First-principles data

wurtzite Al0.67Sc0.33N with Y on 8.33% of the cation sites, stress-free, one quasi-random Al28Sc16Y4N48 cell, uniform polarization reversal through the layered hexagonal structure
functional: DFT (PBEsol)
remark: the same calculation in r2SCAN+rVV10 missed its lab check; real films switch at far lower fields
homogeneous-switching coercive field from the path's steepest slope, forward: 8.9 MV/cm
homogeneous-switching coercive field from the path's steepest slope, backward: 8.9 MV/cm

polar orthorhombic (Pca21) ZrO2 with Y on 3.12% of the cation sites and Nb on 3.12% of the cation sites, stress-free, one quasi-random Zr30YNbO64 cell, uniform polarization reversal with oxygen crossing the cation planes, through Pbcm
functional: DFT (PBEsol)
remark: the same calculation in r2SCAN+rVV10 missed its lab check; real films switch at far lower fields
homogeneous-switching coercive field from the path's steepest slope, forward: 14.5 MV/cm
homogeneous-switching coercive field from the path's steepest slope, backward: 14.7 MV/cm

GaN (wurtzite), Mg content 33.3% and Nb content 16.7% of cation sites, zero stress, one Ga₂₄Mg₁₆Nb₈N₄₈ SQS supercell, coherent switching path through the planar layered-hexagonal structure
functional: r2SCAN+rVV10
remark: this method missed its lab check; real films switch at far lower fields
homogeneous-switching coercive field from the path's steepest slope, forward: 12.6 MV/cm
homogeneous-switching coercive field from the path's steepest slope, backward: 15.0 MV/cm

GaN (wurtzite), Ca content 4.17% and Ta content 2.08% of cation sites, zero stress, one Ga₄₅Ca₂TaN₄₈ SQS supercell, coherent switching path through the planar layered-hexagonal structure
functional: r2SCAN+rVV10
remark: this method missed its lab check; real films switch at far lower fields
homogeneous-switching coercive field from the path's steepest slope, forward: 37.5 MV/cm
homogeneous-switching coercive field from the path's steepest slope, backward: 37.4 MV/cm

wurtzite-structure Ga₀.₇₅Sc₀.₂₅N with 8.33% of its cation sites occupied by Lu, zero stress, one Ga₃₂Sc₁₂Lu₄N₄₈ SQS supercell, coherent switching path through the planar layered-hexagonal structure
functional: DFT-LDA
remark: the same calculation in r2SCAN+rVV10 missed its lab check; real films switch at far lower fields
homogeneous-switching coercive field from the path's steepest slope, forward: 19.3 MV/cm
homogeneous-switching coercive field from the path's steepest slope, backward: 18.7 MV/cm

Pca2₁ ZrO₂ with 6.25% La on cation sites, compensated by vacancies on 1.56% of O sites, σ = 0, one Zr₃₀La₂O₆₃ SQS supercell, coherent polarization reversal with polar/spacer layer exchange
functional: r2SCAN+rVV10
remark: this method missed its lab check; real films switch at far lower fields
homogeneous-switching coercive field from the path's steepest slope, forward: 8.1 MV/cm
homogeneous-switching coercive field from the path's steepest slope, backward: 2.8 MV/cm

wurtzite-structure GaN with 25% of its cation sites occupied by Yb, zero stress, one Ga₃₆Yb₁₂N₄₈ SQS supercell, coherent switching path through the planar layered-hexagonal structure
functional: DFT-LDA
remark: the same calculation in r2SCAN+rVV10 missed its lab check; real films switch at far lower fields
homogeneous-switching coercive field from the path's steepest slope, forward: 26.6 MV/cm
homogeneous-switching coercive field from the path's steepest slope, backward: 25.3 MV/cm

Pca2₁ HfO₂ with 3.12% Pb on cation sites, compensated by vacancies on 1.56% of O sites, zero external stress, single Hf₃₁PbO₆₃ SQS cell, concerted ferroelectric switching by O migration across the cation layers via Pbcm
functional: DFT (PBEsol)
remark: the same calculation in r2SCAN+rVV10 missed its lab check; real films switch at far lower fields
homogeneous-switching coercive field from the path's steepest slope, forward: 20.7 MV/cm
homogeneous-switching coercive field from the path's steepest slope, backward: 18.6 MV/cm

wurtzite-structure AlN with 33.3% of its cation sites occupied by In, (0001) film, -2% biaxial strain, Al₃₂In₁₆N₄₈ SQS cell, homogeneous polarization switching via the h-BN-like structure
functional: r2SCAN+rVV10
remark: this method missed its lab check; real films switch at far lower fields
homogeneous-switching coercive field from the path's steepest slope, forward: 54.4 MV/cm
homogeneous-switching coercive field from the path's steepest slope, backward: 55.4 MV/cm

wurtzite-structure AlN with 12.5% of its cation sites occupied by B, zero stress, one Al₄₂B₆N₄₈ SQS supercell, coherent switching path through the planar layered-hexagonal structure
functional: r2SCAN meta-GGA
remark: the same calculation in r2SCAN+rVV10 missed its lab check; real films switch at far lower fields
homogeneous-switching coercive field from the path's steepest slope, forward: 33.5 MV/cm
homogeneous-switching coercive field from the path's steepest slope, backward: 33.5 MV/cm

polar orthorhombic (Pca21) HfO2 with Y on 12.5% of the cation sites and Nb on 12.5% of the cation sites, stress-free, one quasi-random Hf24Y4Nb4O64 cell, uniform polarization reversal with oxygen crossing the cation planes, through Pbcm
functional: r2SCAN+rVV10
remark: this method missed its lab check; real films switch at far lower fields
homogeneous-switching coercive field from the path's steepest slope, forward: 16.0 MV/cm
homogeneous-switching coercive field from the path's steepest slope, backward: 16.5 MV/cm

wurtzite Al0.75Sc0.25N with Ca on 2.08% of the cation sites and Hf on 2.08% of the cation sites, stress-free, one quasi-random Al34Sc12HfCaN48 cell, uniform polarization reversal through the layered hexagonal structure
functional: DFT (PBEsol)
remark: the same calculation in r2SCAN+rVV10 missed its lab check; real films switch at far lower fields
homogeneous-switching coercive field from the path's steepest slope, forward: 12.9 MV/cm
homogeneous-switching coercive field from the path's steepest slope, backward: 12.0 MV/cm

polar o-ZrO₂ co-doped with cation-site Gd (3.12%) and anion-site F (1.56%), stress-free, single Zr₃₁GdO₆₃F special quasirandom structure, collective polarization reversal through the nonpolar tetragonal intermediate
functional: DFT (PBEsol)
remark: the same calculation in r2SCAN+rVV10 missed its lab check; real films switch at far lower fields
homogeneous-switching coercive field from the path's steepest slope, forward: 10.0 MV/cm
homogeneous-switching coercive field from the path's steepest slope, backward: 10.0 MV/cm

wurtzite Al0.75Sc0.25N with Ge on 12.5% of the cation sites and compensating vacancies on 4.17% of the cation sites, stress-free, one quasi-random Al28Sc12Ge6N48 cell, uniform polarization reversal through the layered hexagonal structure
functional: DFT-LDA
remark: the same calculation in r2SCAN+rVV10 missed its lab check; real films switch at far lower fields
homogeneous-switching coercive field from the path's steepest slope, forward: 15.2 MV/cm
homogeneous-switching coercive field from the path's steepest slope, backward: 16.0 MV/cm

wurtzite Ga0.75Sc0.25N with Lu on 2.08% of the cation sites, stress-free, one quasi-random Ga35Sc12LuN48 cell, uniform polarization reversal through the layered hexagonal structure
functional: r2SCAN+rVV10
remark: this method missed its lab check; real films switch at far lower fields
homogeneous-switching coercive field from the path's steepest slope, forward: 24.7 MV/cm
homogeneous-switching coercive field from the path's steepest slope, backward: 24.3 MV/cm

polar orthorhombic (Pca2_1) ZrO₂, Si on 6.25% of cation sites, uncompensated O vacancies on 1.56% of O sites, stress-free, single Zr₃₀Si₂O₆₃ special quasirandom structure, collective polarization reversal through the nonpolar tetragonal intermediate
functional: r2SCAN+rVV10
remark: this method missed its lab check; the path passes a structure below both polar states; real films switch at far lower fields
homogeneous-switching coercive field from the path's steepest slope, forward: 29.5 MV/cm
homogeneous-switching coercive field from the path's steepest slope, backward: 10.7 MV/cm

polar orthorhombic (Pca21) Hf₀.₅Zr₀.₅O₂, (001) film, 0% biaxial strain, Hf₁₆Zr₁₆O₆₄ SQS cell, homogeneous polarization switching via the tetragonal phase
functional: r2SCAN meta-GGA
remark: the same calculation in r2SCAN+rVV10 missed its lab check; real films switch at far lower fields
homogeneous-switching coercive field from the path's steepest slope, forward: 14.2 MV/cm
homogeneous-switching coercive field from the path's steepest slope, backward: 14.1 MV/cm

Ti-substituted Pca2₁ ZrO₂, 6.25% of cation sites, biaxially strained (-2%) (111) film, single Zr₃₀Ti₂O₆₄ SQS, coherent polarization reversal, O-crossing path through Pbcm (cation planes traversed)
functional: DFT (PBEsol)
remark: the same calculation in r2SCAN+rVV10 missed its lab check; real films switch at far lower fields
homogeneous-switching coercive field from the path's steepest slope, forward: 12.8 MV/cm
homogeneous-switching coercive field from the path's steepest slope, backward: 12.4 MV/cm

wurtzite-type GaN substituted with magnesium on 6.25% of the cation sites and compensating nitrogen vacancies on 2.08% of the nitrogen sites, zero stress, one Ga₄₅Mg₃N₄₇ SQS supercell, coherent switching path through the planar layered-hexagonal structure
functional: DFT (PBEsol)
remark: the same calculation in r2SCAN+rVV10 missed its lab check; real films switch at far lower fields
homogeneous-switching coercive field from the path's steepest slope, forward: 39.4 MV/cm
homogeneous-switching coercive field from the path's steepest slope, backward: 40.8 MV/cm

polar orthorhombic (Pca21) HfO2 with Lu on 3.12% of the cation sites and Nb on 3.12% of the cation sites, stress-free, one quasi-random Hf30LuNbO64 cell, uniform polarization reversal with the polar and spacer layers swapping roles
functional: r2SCAN meta-GGA
remark: the same calculation in r2SCAN+rVV10 missed its lab check; another path to the same state is lower; real films switch at far lower fields
homogeneous-switching coercive field from the path's steepest slope, forward: 18.3 MV/cm
homogeneous-switching coercive field from the path's steepest slope, backward: 17.1 MV/cm

wurtzite Al0.67Sc0.33N with Ca on 2.08% of the cation sites and Hf on 2.08% of the cation sites, stress-free, one quasi-random Al30Sc16HfCaN48 cell, uniform polarization reversal through the layered hexagonal structure
functional: r2SCAN+rVV10
remark: this method missed its lab check; real films switch at far lower fields
homogeneous-switching coercive field from the path's steepest slope, forward: 11.5 MV/cm
homogeneous-switching coercive field from the path's steepest slope, backward: 11.0 MV/cm

wurtzite-structure AlN with 16.7% of its cation sites occupied by In, (0001) film, 0% biaxial strain, Al₄₀In₈N₄₈ SQS cell, homogeneous polarization switching via the h-BN-like structure
functional: DFT (PBEsol)
remark: the same calculation in r2SCAN+rVV10 missed its lab check; real films switch at far lower fields
homogeneous-switching coercive field from the path's steepest slope, forward: 37.5 MV/cm
homogeneous-switching coercive field from the path's steepest slope, backward: 37.4 MV/cm

Ti-substituted Pca2₁ Hf₀.₅Zr₀.₅O₂, 6.25% of cation sites, (001) film, -3% biaxial strain, Hf₁₅Zr₁₅Ti₂O₆₄ SQS cell, homogeneous polarization switching via the tetragonal phase
functional: DFT-LDA
remark: the same calculation in r2SCAN+rVV10 missed its lab check; real films switch at far lower fields
homogeneous-switching coercive field from the path's steepest slope, forward: 15.8 MV/cm
homogeneous-switching coercive field from the path's steepest slope, backward: 15.7 MV/cm

polar orthorhombic (Pca21) HfO2 with Si on 6.25% of the cation sites, stress-free, one quasi-random Hf30Si2O64 cell, uniform polarization reversal through the tetragonal structure
functional: DFT (PBEsol)
remark: the same calculation in r2SCAN+rVV10 missed its lab check; the tetragonal structure is distorted; real films switch at far lower fields
homogeneous-switching coercive field from the path's steepest slope, forward: 10.8 MV/cm
homogeneous-switching coercive field from the path's steepest slope, backward: 20.8 MV/cm